Computed values

[PBEsol on r2SCAN+rVV10 geometries] polar o-phase (Pca21) Hf0.5Zr0.5O2 (100) film with 6 layers of metal ions and vacuum on both sides, polar axis c, Hf and Zr in alternate planes, 1×2 cell, bare, doped with 2 Dy for Hf and 1 O vacancy per 51 Å² cell, dopants in the outermost cation layer at the face with the lower vacuum level before doping (remark: the same calculation in r2SCAN+rVV10 missed its lab check; the doped film is only metastable; the doped film is only metastable with the dopants in the middle; includes a rearrangement of a face with the dopants in the middle): segregation energy from the film's middle (negative if favorable) = -0.408 eV per Dy
[r2SCAN+rVV10] slab model of the monoclinic ZrO2 (-111) surface (P21/c, free-standing, 6 cation layers), bare, doped with 2 Dy for Zr and 1 O vacancy per 44 Å² cell, dopants in the second cation layer (remark: this method missed its lab check; includes a move of the O vacancy to the surface): segregation energy from the film's middle (negative if favorable) = -0.550 eV per Dy